We ran PBEsol on Al2B3N5 [R3m] and found that its frequency of the lowest Γ-point optical mode (negative values denote imaginary frequencies) is 136.9 1/cm, its mean phonon thermal conductivity κph at a temperature of 300 K is 82.55 W m⁻¹ K⁻¹, its κ_lat ⊥ c at room temperature is 102.1 W m⁻¹ K⁻¹ and its direction-averaged lattice contribution to the thermal conductivity at room temperature with every element isotopically pure is 85.95 W m⁻¹ K⁻¹.
When high-pressure clinoenstatite (MgSiO3) [C2/c] (-1.5% biaxial strain in the (001) plane) is calculated with r2SCAN, the frequency of the lowest Γ-point optical mode (negative values denote imaginary frequencies) is 171.2 1/cm.
We ran PET-OMAD-S+D3(BJ) (machine-learned potential) on CF4 phase II (at 1 GPa) and found that its frequency of the lowest Γ-point optical mode (negative values denote imaginary frequencies) is 37.97 1/cm.
When ZnCdSn2P2As2 [C2] (+3% uniaxial strain along [001], other dimensions held) is calculated with PET-MAD-S 1.6 (machine-learned potential), the frequency of the lowest Γ-point optical mode (negative values denote imaginary frequencies) is 66.66 1/cm.
When Au2B [P63/mmc] is calculated with PET-OMat-S (machine-learned potential), the frequency of the lowest Γ-point optical mode (negative values denote imaginary frequencies) is 42.28 1/cm.
We ran HSE06 on PdSnIn2 [Cmmm] and found that its frequency of the lowest Γ-point optical mode (negative values denote imaginary frequencies) is -46.10 1/cm.
When VRu2Zn [P4/mmm] (at 12 GPa) is calculated with r2SCAN, the frequency of the lowest Γ-point optical mode (negative values denote imaginary frequencies) is 116.8 1/cm.
When SbGaO3 [Pcca] is calculated with r2SCAN, the frequency of the lowest Γ-point optical mode (negative values denote imaginary frequencies) is -98.22 1/cm, the average high-frequency dielectric constant is 4.690 and the static refractive index n(0) averaged over directions is 2.166.
We ran r2SCAN on HgZn4Se3Te2 [Imm2] and found that its frequency of the lowest Γ-point optical mode (negative values denote imaginary frequencies) is 21.74 1/cm, its mean phonon thermal conductivity κph at a temperature of 300 K is 2.222 W m⁻¹ K⁻¹ and its direction-averaged lattice contribution to the thermal conductivity at room temperature with every element isotopically pure is 2.272 W m⁻¹ K⁻¹.
We ran EAM (force field) on TaAu5 [P4/mmm] (remark: doubtful: it relaxed to a cell whose proportions differ from the given one's by over 8%) and found that its frequency of the lowest Γ-point optical mode (negative values denote imaginary frequencies) is 31.99 1/cm.
When VW [Fd-3m] (+1.5% biaxial strain in the (111) plane, other dimensions held) is calculated with PBEsol, the frequency of the lowest Γ-point optical mode (negative values denote imaginary frequencies) is 182.5 1/cm.
When WO3 [Pbcn] (at 3 GPa) is calculated with HSE06, the frequency of the lowest Γ-point optical mode (negative values denote imaginary frequencies) is -35.93 1/cm.